1. F4MnNa in I41md, no. 109: r²SCAN+U net magnetic moment μ 0.67 μ_B/atom
2. As3KLa2Pt3 in P-6m2, no. 187: r2SCAN meta-GGA net magnetic moment μ 0.00 μ_B/atom
3. thortveitite-type As2Cd2O7: DFT (PBE) net magnetic moment μ 0.00 μ_B/atom
4. B2MnNaO5 in C2/c, no. 15: r2SCAN meta-GGA net magnetic moment μ 0.00 μ_B/atom
5. H12Li5Pt2 in R-3m, no. 166: DFT (PBEsol) net magnetic moment μ 0.00 μ_B/atom
6. In2Li2Pt in Pn-3m, no. 224: DFT (PBE) net magnetic moment μ 0.00 μ_B/atom
7. BeGa3Hf2Zr4 in Amm2, no. 38: r2SCAN meta-GGA net magnetic moment μ 0.32 μ_B/atom
8. Rh2Se4Zn in Fd-3m, no. 227: r2SCAN meta-GGA net magnetic moment μ 0.00 μ_B/atom